Computed values

NbRhIrGa [I-4m2] by DFT-r2SCAN => principal EFG component Vzz at the Ir site -3.06 ×10²¹ V/m², EFG asymmetry parameter η at the Ir site 0.00, Ir quadrupolar coupling magnitude 60.5 MHz, highest nuclear quadrupole resonance frequency of iridium 30.2 MHz